Computed values

rev-vdW-DF2 run on Ta(C₂H₄)Br₄* on Al-terminated Al₃Ta(110) finished: shortest Ta-Al distance (adsorbate Ta, surface Al) = 2.92 Å, shortest Ta_ads–Ta_surf distance = 3.09 Å, shortest Br-Al distance (adsorbate Br, surface Al) = 2.41 Å, shortest C-Al distance (adsorbate C, surface Al) = 2.24 Å, maximum Ta-Br bond length within the adsorbate = 2.88 Å, maximum Ta-C bond length within the adsorbate = 2.28 Å